First-principles data

DFT (r2SCAN) gives Fe2O3 (P-1) a density ρ of 4.91 g/cm3, a ΔE vs. competing phases of 72 meV/atom and a crystal binding energy relative to isolated atoms of 5.19 eV/atom. When Fe2O3 (R-3c) is measured, the cohesive energy is 2404.3 kJ/mol (298.15 K, atomisation enthalpy at 298 K). When Fe2O3 (haematite, R-3c) is measured, the density is 5.2 g/cm³.
r2SCAN+rVV10 gives KSrNbTcO6 (F-43m) a mean atomic volume of 12 Å³/atom.
DFT (r2SCAN) predicts that Al$_3$BC (Pnma) has a magnetic moment per atom of 0.0 μB/atom.
DFT-PBE predicts that Cu$_2$OCl$_2$ (I4$_1$/amd) has a heat of formation of -0.5 eV/atom. Experiment gives Cu2OCl2 (Fddd) a formation enthalpy of -384.65 kJ/mol (298 K).
DFT (r2SCAN) predicts that La$_2$Rh$_4$As$_3$P (P$\bar{4}$m2) has a magnetic moment per atom of 0.0 μB/atom.
PBEsol+DMFT at 600 K with a fixed double counting, paramagnetic gives Na$_2$CoO$_3$ (Cmc2$_1$) (double counting: fixed, kelvin: 600) a largest long-time local moment (z component, paramagnetic DMFT) of 1.6 μB and a largest DMFT instantaneous on-site magnetic moment (z component) of 2.15 μB.
r2SCAN+U gives Tc₂MnCaO₆ (Pc) a mean atomic volume of 11 Å³/atom.
DFT (r2SCAN) gives Ac$_2$HAsO$_2$ (P3m1) a density ρ of 7.76 g/cm3 and a ΔE vs. competing phases of 95 meV/atom.